Simulation summary

Compound	Space group	Case	Functional	Distance from the N atom to its nearest neighbour, Si (charge +1) [Å]	Displacement of the N atom from the lattice site (charge +1) [Å]	Distance from the N atom to its nearest neighbour, Si (charge 0) [Å]	Displacement of the N atom from the lattice site (charge 0) [Å]	Distance from the N atom to its nearest neighbour, Si (charge -1) [Å]	Displacement of the N atom from the lattice site (charge -1) [Å]
GeSi3	P-4m2	N on Ge's site, an ordered alloy	DD-RSH-CAM	2.01	0.02	1.84	0.61	1.82	0.80